Simulation summary

formula & symmetry & system & theory & remark & result \\
\hline
Ag1 Li1 Mn2 O4 & No. 10 & at the lattice parameters of LiAgNi$_2$O$_4$ & PBE & - & ⟨d$_{NN}$⟩ 2.000 angstrom; mean Mn-site bond distance (CN = 6) 2.028 angstrom \\
InGaSe2 & - & sheet, -0.75% biaxial strain in its plane & PBE & - & ⟨d$_{NN}$⟩ 2.584 angstrom; thickness t measured between outermost atomic centres 5.153 angstrom; minimum first-shell distance around Ga 2.532 angstrom; maximum first-shell Ga–neighbour separation r$_{max}$ 2.643 angstrom \\
C6 Nb1 Ta4 Ti1 & No. 156 & +2.4% strain along [0001], no Poisson relaxation & PBEsol & - & ⟨d$_{NN}$⟩ 2.223 angstrom; minimum first-shell distance around Ta 2.220 angstrom; maximum first-shell Ta–neighbour separation r$_{max}$ 2.239 angstrom \\
Cd2 In1 Pd1 & No. 216 & - & r²SCAN & doubtful & ⟨d$_{NN}$⟩ 2.925 angstrom \\